2H-LaBr2 (P63/mmc) | r²SCAN+D3(BJ) (remark: doubtful: it includes the strain energy of another functional's geometry) | ΔE_f -2.17 eV per atom
SnGeSeTe (R3m, rhombohedral) | r²SCAN+rVV10 (remark: doubtful: it includes the strain energy of another functional's geometry) | ΔE_f -0.23 eV per atom
Ti2ZrHfO8 (I-4m2, tetragonal) | PBEsol (remark: doubtful: it includes the strain energy of another functional's geometry) | ΔE_f -3.22 eV per atom
rutile SnO2 (P42/mnm) | rSCAN (remark: doubtful: it includes the strain energy of another functional's geometry) | ΔE_f -1.97 eV per atom; vs observed: formation enthalpy -577.6 kJ/mol (298 K)
PtSn2S3Se3 (Cm, monoclinic), freestanding sheet, 1 layer thick | PET-OMat-S (machine-learned potential) (remark: doubtful: it includes the strain energy of another functional's geometry) | ΔE_f -0.37 eV per atom
MnBi2Te4 (R-3m) | SCAN (remark: doubtful: it includes the strain energy of another functional's geometry) | ΔE_f -0.23 eV per atom
SnZrS2Se2 (Pm, monoclinic) | PBE+D3(BJ) | ΔE_f -0.93 eV per atom
CdZnO2 (R3m) | MACE-MPA-0 (machine-learned potential) | ΔE_f -1.31 eV per atom
K2MgH2F2 (I4/mmm) | PBE+D3(BJ) | ΔE_f -1.84 eV per atom
BiSbTe3 (C2/m, monoclinic) | r²SCAN+D4 (remark: doubtful: it includes the strain energy of another functional's geometry) | ΔE_f -0.19 eV per atom
NiPtGe2 (P2_1/m, monoclinic) | PBEsol | ΔE_f -0.45 eV per atom
NaRb3F4 (Pm-3m, cubic) | PBEsol | ΔE_f -2.60 eV per atom